* Al2As7In5 in I-4m2, titanium at the indium position (site 3 of 3), on 1 of 10 sublattice sites: DFT (PBEsol) energy of substitution 0.39 eV